Simulation summary

At the r2SCAN on r2SCAN+rVV10 geometries level, an N atom (in N2; bonded to N, and to Ti of the surface) of reacted N2O (split into N2 (on Ti) and O (on Ti)) on clean TiN(100) (surface coverage 0.86 nm⁻²) (remark: other products may be lower) shows a ground-state Bader charge of N of -0.37 e, a Q_Bader of N (final state, incl. core-hole charge) of -0.82 e and an adsorbate Bader electron gain in the core-hole state (overstates charge transfer) of 1.04.

According to r2SCAN on r2SCAN+rVV10 geometries, a surface N atom (bonded to 4 Ga; 2.5 Å below the surface's top heavy atom; one of 12 alike) of GaN(0001) with 75% OH and 25% H₂O on the top-layer Ga sites (remark: the slab has an unscreened polarization field; the surface is metastable, as it has a lower form) has a ground-state Bader charge of N of -1.61 e, a Q_Bader of N (final state, incl. core-hole charge) of -1.34 e and a difference between the highest and lowest initial-state N 1s shifts of like atoms of 0.31 eV.

At the r2SCAN on r2SCAN+rVV10 geometries level, an N atom (in C12H31N4W; bonded to 2 C and W) of reacted W(NtBu)2(NMe2)2 (turned into C12H31N4W (with H from the slab, on O)) on (0001)-oriented crystalline SiO₂ (α-quartz) with 9.7 geminal surface hydroxyls per nm² (surface coverage 0.70 nm⁻²) (remark: other products may be lower) shows a ground-state Bader charge of N of -1.24 e, a Q_Bader of N (final state, incl. core-hole charge) of -1.18 e and an adsorbate Bader electron gain in the core-hole state (overstates charge transfer) of 0.09.

At the r2SCAN on r2SCAN+rVV10 geometries level, a surface N atom (bonded to 2 H and Si, and to Hf of the adsorbate; 0.1 Å above the adsorbate-free surface's top heavy atom) beside the adsorbed product of the step N-Hf(NH2)2(NEtMe)* + NH3 → N-Hf(NH2)3* + HNEtMe (earlier: Hf(NEtMe)4 binds at N-H and loses NEtMe as HNEtMe, then NH3 replaces the grafted group's NEtMe with NH2, releasing HNEtMe (twice)) on β-Si3N4(0001) with 6.0 NH2 and 6.0 NH per nm² (coverage 0.67 per nm²) (remark: the product may have lower forms) shows a ground-state Bader charge of N of -1.61 e and a Q_Bader of N (final state, incl. core-hole charge) of -1.44 e.

At the r2SCAN on r2SCAN+rVV10 geometries level, a surface N atom (bonded to 2 H and Al; accepting 2 H bonds from N, donating an H bond to N; level with the surface's top heavy atom; one of 6 alike) of AlN(10-10) with one NH₂ on each surface Al atom and one H on each surface N atom shows a ground-state Bader charge of N of -1.61 e and a Q_Bader of N (final state, incl. core-hole charge) of -1.40 e.

At the r2SCAN level, the nitrogen–tungsten complex (N(O)–W(In)) in InGaZnO₄ [P2/m] (Ga and Zn ordered in rows, charge +2, on the In site with 6 O at 2.17 to 2.23 Å and the O site with 1 Ga at 1.94 Å and 3 In at 2.21 to 2.23 Å, atom: N with 1 W at 1.80 Å, 1 Ga at 2.05 Å and 2 In at 2.41 to 2.42 Å, part of the defect) shows a ground-state Bader charge of N of -1.36 e.

According to r2SCAN on r2SCAN+rVV10 geometries, an N atom (in H3N2; bonded to 2 H and N, and to Mo of the surface) of the adsorbed product of the step N2H4 → NHNH2* + H* (N2H4 dissociates at a bond to H) on (110) surface of molybdenum with a 2×1 superstructure of oxygen in threefold hollows at half-monolayer coverage (surface coverage 0.89 nm⁻²) (remark: the product may have lower forms) has a ground-state Bader charge of N of -0.82 e, a Q_Bader of N (final state, incl. core-hole charge) of -1.03 e and an adsorbate Bader electron gain in the core-hole state (overstates charge transfer) of 0.51.

At the r2SCAN level, an added N atom (bonded to 1 N at 1.35 Å, 1 Al at 1.88 Å and 2 Ti at 1.96 to 2.05 Å; 1.0 Å outside the electrode's outer plane) at interstitial N (1.0 Å outside the electrode's outer plane) in a stack of a-Al₂O₃ between two TiN(001) contacts (5.2 extra O/nm²) (remark: one small model of the interface; the stack has a lower, rebuilt form; includes a wider rearrangement of the stack; atoms move off their sites) shows a ground-state Bader charge of N of -0.99 e.

According to r2SCAN, a boron–nitrogen divacancy (V(B)–V(N)) in c-BN (charge -2, atom: N with 3 B at 1.46 to 1.47 Å, 1.7 Å from the defect) (remark: the vacancy's electrons may be shared out unevenly) has a ground-state Bader charge of N of -2.20 e and a defect-induced change in the Bader charge on nitrogen of -0.01 e.

According to r2SCAN, an N atom (bonded to 4 Ti at 1.98 to 2.18 Å; 2.2 Å from the defect's centre; in the electrode's outer plane) at a Ti vacancy (in the electrode's outer plane) in a stack of MIM structure with a monoclinic ZrO₂(010) dielectric, TiN(001) electrodes and 5.5 × 10¹⁴ cm⁻² of excess O (remark: one small model of the interface; includes a wider rearrangement of the stack; atoms move off their sites) has a ground-state Bader charge of N of -1.57 e.

According to r2SCAN on r2SCAN+rVV10 geometries, an N atom (in FN; bonded to F, and to Ir of the surface) of reacted NF3 (split into FN (on Ir) and 2 × F (on Ir)) on adsorbate-free Ir (111) facet (surface coverage 0.98 nm⁻²) (remark: other products may be lower) has a ground-state Bader charge of N of 0.04 e, a Q_Bader of N (final state, incl. core-hole charge) of -0.24 e and an adsorbate Bader electron gain in the core-hole state (overstates charge transfer) of 1.12.

At the r2SCAN on r2SCAN+rVV10 geometries level, an N atom (bonded to 2 H, and to 2 Cu of the surface) of intact adsorbed NH2 on adsorbate-free Cu (111) facet (surface coverage 1.14 nm⁻²) shows a ground-state Bader charge of N of -1.25 e, a Q_Bader of N (final state, incl. core-hole charge) of -1.24 e and an adsorbate Bader electron gain in the core-hole state (overstates charge transfer) of 0.55.

At the r2SCAN on r2SCAN+rVV10 geometries level, an N atom (in C3H10AlN; bonded to 3 C and Al) of reacted AlH3(NMe3) (split into C3H11AlN (on Ni and Si) and H (on Si)) on clean NiSi(010) (Pnma setting, b the shortest axis) (surface coverage 0.89 nm⁻²) (remark: the thin slab distorts; the surface is metastable, as it has a lower form; other products may be lower; the hole is probably overscreened in this small cell) shows a Q_Bader of N (final state, incl. core-hole charge) of -1.21 e and an adsorbate Bader electron gain in the core-hole state (overstates charge transfer) of 0.50.

According to r2SCAN on r2SCAN+rVV10 geometries, an N atom (bonded to 2 C and Ti; one of 3 alike) of gaseous (cyclopentadienyl)tris(dimethylamido)titanium (TiCp(NMe2)3) (isolated gas-phase molecule) has a ground-state Bader charge of N of -1.24 e, a Q_Bader of N (final state, incl. core-hole charge) of -1.19 e and a difference between the highest and lowest initial-state N 1s shifts of like atoms of 0.17 eV.

At the r2SCAN level, interstitial N in RhSi [Pnma] (most stable site, N next to 3 Si and 1 Rh) shows a N Bader charge of -2.06 e and a Bader atomic volume of nitrogen of 10.9 Å^3.

At the r2SCAN on r2SCAN+rVV10 geometries level, an N atom (bonded to 2 C and Hf) of intact adsorbed Hf(NEtMe)4 on bare α-Al2O3(0001) (coverage 0.73 per nm²) shows a ground-state Bader charge of N of -1.25 e, a Q_Bader of N (final state, incl. core-hole charge) of -1.19 e and an adsorbate Bader electron gain in the core-hole state (overstates charge transfer) of 0.18.

At the r2SCAN level, the N-N pair (interstitial N) in CuAl2 [I4/mcm] (θ phase structure, 96-site supercell, 2.69 Å apart, sharing 2 host neighbours, each N beside 4 Al) (remark: leaves out electrons at density maxima between the atoms) shows a N Bader charge of -2.36 e.

According to r2SCAN, an additional N atom in a-Ru₅₀Ta₅₀ (in one cell, at the most stable site, with nearby atoms Ta 2.04, Ta 2.06, Ru 2.09, Ta 2.09, Ta 2.17 Å away) (remark: a learned potential made the glass) has a net Bader charge of the nitrogen atom of -1.56 e, an estimated partial volume per N atom of 6.3 Å^3 and a greatest distance moved by a host atom (one of the tantalum atoms) of 0.45 Å.

At the r2SCAN on r2SCAN+rVV10 geometries level, an N atom (in C6H18N3Sn; bonded to 2 C and Sn, and to Si of the surface; one of 2 alike) of reacted Sn(NMe2)4 (split into C6H18N3Sn (on Co and Si) and C2H6N (on Si)) on bare CoSi2(111), ending in a Si-Co-Si trilayer (coverage 0.91 per nm²) (remark: other products may be lower) shows a ground-state Bader charge of N of -1.44 e, a Q_Bader of N (final state, incl. core-hole charge) of -1.30 e, an adsorbate Bader electron gain in the core-hole state (overstates charge transfer) of 0.60 and a difference between the highest and lowest initial-state N 1s shifts of like atoms of 0.20 eV.

According to r2SCAN on r2SCAN+rVV10 geometries, an N atom (in C6H18N3Sn; bonded to 2 C and Sn, and to Ru of the surface) of reacted Sn(NMe2)4 (split into C6H18N3Sn (on Ru) and C2H7N (with H from the slab, with no bond to the surface)) on Ru(0001), with a full layer of H in fcc hollows (coverage 0.99 per nm²) (remark: other products may be lower) has a ground-state Bader charge of N of -1.14 e, a Q_Bader of N (final state, incl. core-hole charge) of -1.16 e and an adsorbate Bader electron gain in the core-hole state (overstates charge transfer) of 0.70.

According to r2SCAN, the nitrogen–nitrogen complex (Nᵢ–Nᵢ) in 4H-SiC (4H polytype, charge 0, on the C site with 4 Si at 1.89 Å, atom: N with 1 C at 1.43 Å and 2 Si at 1.65 to 1.70 Å, part of the defect) has a ground-state Bader charge of N of -1.97 e.

According to r2SCAN on r2SCAN+rVV10 geometries, an N atom (bonded to H and 2 B; one of 3 alike) of gaseous borazine (isolated gas-phase molecule) has a ground-state Bader charge of N of -1.91 e and a Q_Bader of N (final state, incl. core-hole charge) of -1.52 e.

According to r2SCAN on r2SCAN+rVV10 geometries, an N atom (bonded to 2 C and Si, and to Zr of the surface; one of 2 alike) of intact adsorbed SiMe2(NMe2)2 on bare monoclinic-phase ZrO₂ (-111) substrate (surface coverage 0.75 nm⁻²) has a ground-state Bader charge of N of -1.49 e, a Q_Bader of N (final state, incl. core-hole charge) of -1.31 e and an adsorbate Bader electron gain in the core-hole state (overstates charge transfer) of 0.15.

According to r2SCAN, the nitrogen–vacancy complex (N(O)–V(O)) in Si₂N₂O [Cmc2₁] (charge -1, atom: N with 2 Si at 1.62 Å, part of the defect) has a ground-state Bader charge of N of -2.22 e and a defect-induced change in the Bader charge on nitrogen of 0.09 e.